First-principles data

Crystal, Symmetry, System, Functional, Reciprocal of the direction-averaged inverse hole effective mass [m_e]
AlBNAs, "P-6m2, hexagonal", (0001) in-plane biaxial strain of -0.5%, LDA (VWN), 0.218